First-principles data

compound	space group	case	method	remark	result
LaSb2As3	Amm2	Sn substituting for As (next to 6 Sb), under +1.5% of biaxial strain in the (10-10) plane (on the ordered crystal's own axes), 16.7% Sn	DFT-PBE	-	N(E) within ~0.4 eV of E_F 0.467 states/eV per atom
TaNbAs4	Cm	(010) surface, 10.1 Å film	DFT (r2SCAN)	doubtful	work function Φ 4.58 eV
Al2Ga4PAs5	P3m1, trigonal	Ti-for-Ga substitution (site 4 of 4), 1 out of 12	DFT-PBEsol	-	lattice parameter along the a axis 3.975 Å; unit-cell edge length c 19.69 Å; average bond length at the dopant site (4 nearest neighbors) 2.475 Å; volumetric strain based on volume per atom 0.631 %
rock salt ScS	-	(001) facet, 12.9 Å slab	DFT-PBEsol	-	mean nearest-neighbour (NN) spacing 2.521 Å; separation of the film's two opposite outermost atomic planes 10.64 Å; shortest interatomic distance d_min 2.442 Å